DFT results

We ran DFT-r2SCAN on Cl2Ge [P-3] and found that its electronic permittivity is 4.16. When B4Mg [Pnma] is calculated with DFT-r2SCAN, the electronic permittivity is 10.54, the lowest optical vibration at Γ is 92 cm⁻¹ and the highest vibration at Γ, with the longitudinal shift is 1135 cm⁻¹.